Computed values

(010)-oriented Hf1 O6 Ti2 surface (space group Pbcn) / r2SCAN+rVV10 / specific surface energy: 1.43 J/m^2
Bi1 In1 Ti6 (space group Pm-3) / r2SCAN meta-GGA / bulk modulus: 108 GPa
As2 Cd1 K4 (space group R-3m) / r2SCAN meta-GGA / density: 2.59 g cm⁻³ / energy relative to competing phases: -50 meV per atom / atomization energy per atom: 2.02 eV atom⁻¹
α-BaZn2As2 (space group Pnma) / HSE06 with spin-orbit coupling / E_g,dir − E_g (HSE06+SOC): 0.00 eV / HSE06 band gap reduction due to spin-orbit coupling: 0.07 eV